DFT results

NO2Cl (nitryl chloride) [P21, #4] by r²SCAN → principal EFG component V_zz at Cl 45.27 10²¹ V/m², η_Q(Cl) 0.14, ν_NQR(³⁵Cl) 44.86 MHz, magnitude of the quadrupole coupling constant (QCC) of ³⁵Cl 89.44 MHz
GeBr3Cl [P63mc, #186] by r²SCAN → principal EFG component V_zz at Cl 27.26 10²¹ V/m², η_Q(Cl) 0.00, ν_NQR(³⁵Cl) 26.92 MHz, magnitude of the quadrupole coupling constant (QCC) of ³⁵Cl 53.84 MHz
AsBrCl4 [P-43m, #215] by r²SCAN → principal EFG component V_zz at Cl 35.25 10²¹ V/m², η_Q(Cl) 0.00, ν_NQR(³⁵Cl) 34.82 MHz, magnitude of the quadrupole coupling constant (QCC) of ³⁵Cl 69.63 MHz
CNCl (chlorine cyanide) [Pmmn, #59] by r²SCAN → principal EFG component V_zz at Cl 41.40 10²¹ V/m², η_Q(Cl) 0.01, ν_NQR(³⁵Cl) 40.90 MHz, magnitude of the quadrupole coupling constant (QCC) of ³⁵Cl 81.79 MHz
PNCl2 (phosphonitrile chloride) [P3121, #152] by r2SCAN+D4 → principal EFG component V_zz at Cl 28.93 10²¹ V/m², η_Q(Cl) 0.06, ν_NQR(³⁵Cl) 28.59 MHz, magnitude of the quadrupole coupling constant (QCC) of ³⁵Cl 57.15 MHz